underdense amorphous InGaZnO4 of density 4.75 g/cm³, O atom (bonded to 3 In; 2.96 Å from the defect) at interstitial H (charge -1; as a hydroxyl; nearest metals Zn at 2.3 Å, In at 2.6 Å, In at 2.7 Å, In at 2.8 Å and Ga at 2.9 Å) / r2SCAN (remark: not checked against measurements; a learned potential made the glass; metals trap two of the electrons, and in HSE06 such forms are almost never as stable as charge +1; includes a lasting rearrangement of the glass; without the cell's charged background, about 0.2 eV higher per unit of positive charge; with the core hole its sign may differ) / O 1s XPS binding energy shift (initial-state approximation) referenced to the mean of all O sites in the defect-free film 0.00 eV / initial-state contribution to the O 1s binding energy shift, referenced to the same atom with no defect present -0.28 eV